DFT results

## Ga2S2Se [I41md]
HISS results
computed widest gap near the Fermi level: 3.936 eV
computed gap between filled and empty levels: 3.936 eV